First-principles data

With WC, we obtain for the (010) face of Ge4SSnTe4 (No. 8) (thickness t = 6.3 Å) an ionization energy of 4.92 eV.
Calculations on the (100) surface of GaPO4 (I-4) (9.9 Å film) with DFT (PBEsol) yield an ionization energy of 8.52 eV.
Calculations on CGaNb2 (No. 194) with DFT (PBE) yield a density of states within about 0.2 eV of the Fermi level of 0.412 states/eV per atom.
Calculations on a (100) film of WMoSi4 (about 8 Å thick ({001} on the underlying tetragonal axes), with Al for the outermost Si) with PBE+SOC yield a density of states within about 0.2 eV of the Fermi level of 0.745 states/eV per atom.